Computed values

When orthorhombic Ti₂ZrHfO₈ in Amm2, No. 38 is calculated with PBEsol, the mean separation ⟨d⟩ between titanium and its 4 closest neighbors is 1.955 Å.